Q: What does SevenNet-l3i5 (machine-learned potential) give for V2PtPdGa2 [P-6m2] (remark: not the ground state)?
A: The elastic stiffness c44 is 23.10 GPa and the Poisson's ratio (Voigt–Reuss–Hill average) is 0.463.

When Al2O3 (corundum, R-3c) is measured, the transverse speed of sound is 6.37 km/s. When Al2O3 (hexagonal, R-3c) is measured, the Poisson's ratio is 0.26 (ceramic). When Al2O3 (phase not stated) is measured, the longitudinal speed of sound is 10.88 km/s (polycrystal, 194.65 K, ultrasonic) and the Debye temperature is 923 K (approximate).
Q: What does MACE-MPA-0+D3(BJ) (machine-learned potential) give for Al2O3 [P63/mmc]?
A: The elastic stiffness c44 is 147.9 GPa, the Poisson's ratio (Voigt–Reuss–Hill average) is 0.278, the speed of sound (longitudinal, polycrystalline) is 10.15 km/s, the transverse acoustic velocity vT in polycrystalline form is 5.628 km/s and the Debye temperature derived from elastic moduli is 892.5 K.

Q: What does MACE-MPA-0 (machine-learned potential) give for WMoCo6 [P-6m2]?
A: The elastic stiffness c44 is 109.0 GPa, the Poisson's ratio (Voigt–Reuss–Hill average) is 0.279, the speed of sound (longitudinal, polycrystalline) is 6.230 km/s, the transverse acoustic velocity vT in polycrystalline form is 3.451 km/s and the Debye temperature derived from elastic moduli is 506.0 K.

Task: estimate the GFN1-xTB (tight binding) result for Pb4HgSeTe4 [I4/mmm].
Answer: elastic stiffness c44 14.68 GPa, Poisson's ratio (Voigt–Reuss–Hill average) 0.292, speed of sound (longitudinal, polycrystalline) 3.979 km/s, transverse acoustic velocity vT in polycrystalline form 2.157 km/s and Debye temperature derived from elastic moduli 233.1 K